Computed values

Q: What does transition-state theory on rev-vdW-DF2//r²SCAN+rVV10 (no better than guessing on published processes) give for the initial uptake of bis(ethylcyclopentadienyl)ruthenium with no inhibitor on bare Ru(0001) vs. amorphous Si3N4 with 4.3 F and 4.3 NH per nm² (p_precursor = 10 Pa) (remark: this method missed its lab check on sticking probabilities; first steps on ideal surfaces, not a film's selectivity; one patch of a glass that a learned potential made; the limits are for a further step that takes 1 s or no time; the slab has a lower form; this approach missed its lab check on selectivity; uptake on Ru(0001) may be too high)?
A: The lower limit of log10 of the uptake rate on Ru(0001) over that on fluorinated Si3N4 (150 °C) is 24.3 and the upper limit of log10 of the uptake rate on Ru(0001) over that on fluorinated Si3N4 (150 °C) is 26.4.